DFT results

With r2SCAN on r2SCAN+rVV10 geometries, we obtain for a surface Ru atom (bonded to 9 Ru, and to F of the adsorbate; level with the adsorbate-free surface's top heavy atom) beside intact adsorbed CF2 on adsorbate-free Ru (0001) facet (coverage 0.99 × 10¹⁴ cm⁻²) a ground-state q_Bader(Ru) of 0.11 e and a Ru Bader charge (core-hole state, incl. hole charge) of -0.17 e.